TaCoNiAl (F-43m), (110) surface plane, 8.3 Å thin film
functional: r2SCAN
near-Fermi-level density of states (DOS, window half-width ≈ 0.2 eV): 0.777 states/eV per atom